Computed values

compound & symmetry & system & theory & remark & result \\
\hline
HfSi$_2$ (hafnium disilicide) & Cmcm & self-supporting film (orientation (110), thickness 1.18 nm), 20 atomic layers, both faces Si-terminated and cut 0.38 Å above the next Si layer & r2SCAN meta-GGA & - & g(E$_F$), electronic density of states per atom at the Fermi level 0.274 states/(eV atom) \\
Ta$_{36}$Al$_{54}$C$_{10}$ as a non-crystalline solid & - & melt-quenched & LDA on PBEsol geometries & a learned potential made the glass & electronic DOS N(ε$_F$) per atom 0.45 states/(eV atom) \\
Al$_3$Ti (titanium trialuminide) & I4/mmm & anti-site disordering, D022 structure, long-range order parameter 0.75, where 1 is ordered and 0 random, begun with parallel moments & LDA on PBEsol geometries & relaxed without spin & g(E$_F$), electronic density of states per atom at the Fermi level 0.50 states/(eV atom); ΔE per atom with respect to the ideal crystal 0.107 eV per atom \\
Rh (rhodium) & Fm$\bar{3}$m & random distribution of Ag on the Rh sublattice, 2.9 per 100 lattice sites & LDA on PBEsol geometries & - & g(E$_F$), electronic density of states per atom at the Fermi level 1.2 states/(eV atom) \\
W (tungsten) & Im$\bar{3}$m & random distribution of Nb on the W sublattice, 12.0 per 100 lattice sites & r2SCAN on PBEsol geometries & - & g(E$_F$), electronic density of states per atom at the Fermi level 0.34 states/(eV atom) \\
CoSi (cobalt monosilicide) & P2$_1$3 & self-supporting film (orientation (110), thickness 1.86 nm), 36 atomic layers, both faces Si-terminated and cut 0.58 Å above the next Co/Si layer & RPBE on rescaled r2SCAN geometries & functionals differ widely on its moments & g(E$_F$), electronic density of states per atom at the Fermi level 0.457 states/(eV atom) \\
TiAl (titanium aluminide) & P4/mmm & randomly located nitrogen interstitial defects (N_i), 5.9 per 100 lattice sites & LDA on PBEsol geometries & - & g(E$_F$), electronic density of states per atom at the Fermi level 0.80 states/(eV atom) \\
Co2Si & Pnma & randomly placed Co atoms on Si sites, 3.1 per 100 lattice sites, or 9% of the Si sites, begun with parallel moments & DFT (PBEsol) & any ferromagnetism of this host is weak, and may not be real & g(E$_F$), electronic density of states per atom at the Fermi level 0.83 states/(eV atom) \\